Calculated properties

| Compound | Case | Method | Remark | Result |
|---|---|---|---|---|
| bare Co(0001) surface | reaction Ru(tmm)(CO)3 → Ru(tmm)(CO)2* + CO* (Ru(tmm)(CO)3 = tricarbonyl(trimethylenemethane)ruthenium) at a full inhibitor layer of acetic acid (bound by AcOH → C2H3O2* + ½ H2; 6.8 per nm²), A = 1.47 nm², P = 10 Pa | transition-state theory on rev-vdW-DF2//r2SCAN+rVV10 | not checked against measurements; a structure isn't fully relaxed; a surface atom is drawn up, over an unknown barrier; from a constrained structure, not a true saddle; the final products' energy is unknown; the inhibitors move aside, over an unknown barrier; with estimated vibrations | log10(r_net / s⁻¹) per site at 150 °C, competing reactions neglected -37.1; log10(r_net / s⁻¹) per site at 250 °C, competing reactions neglected -30.2; log10(r_net / s⁻¹) per site at 350 °C, competing reactions neglected -25.6 |
| (0001)-oriented β-Si3N4 with 6.0 NH2 and 6.0 NH surface species per nm² | gain peak (mostly the twist of NH2 bonded to two Si; the higher in wavenumber of 2 such) in the infrared difference spectrum (after less before, reacting groups only, field normal to the surface, 20 cm-1 line width) of the step N-MoF5* + NH3 → N-MoF4(NH2)* + HF (earlier: MoF6 binds at N-H and loses F as HF; one surface proton had also moved), cell area 1.5 nm² | r2SCAN+rVV10 | such values missed their lab check in r2SCAN+rVV10; the product may have lower forms | harmonic vibrational frequency 1129 cm^-1 |
| gas-phase reaction CH2CNH → CH2CN + H | - | r2SCAN+rVV10//PBE0-D3(BJ) | - | ΔH_298K of reaction 287.7 kJ mol⁻¹ |
| cluster of 4 Cu atoms on the clean rutile TiO2(110) surface | unreacted with the surface | HSE06+D3(BJ)//r2SCAN+rVV10 | the same calculation in r2SCAN+rVV10 missed its lab check; the program warned about an electronic state; depends on the slab's thickness | energy of the heaped or upright form less the flat-lying form 0.29 eV |